Q: What does GGA-PBEsol give for Co6Zn3Al2Ga (Cmmm)?
A: The compression modulus is 192 GPa.

Task: estimate the r²SCAN result for In3Pt2 (P-3m1) (-1.5% uniaxial strain along [0001]).
Answer: calculated band gap 0.0 eV